Compound  Symmetry  Functional  Remark  ΔH_f [eV atom⁻¹]
MnRu2PdCo2  P4mm  rVV10  not the ground state  0.15